{"compound": "anatase HfO2", "method": "PBE0@PBE", "calculated smallest direct gap [eV]": 7.299, "expt.": "HfO2 (phase not stated): smallest direct gap 5.9 eV"}
{"compound": "Pb6SSe5", "space_group": "C2/m", "method": "HSE06@PBE", "calculated smallest direct gap [eV]": 0.801}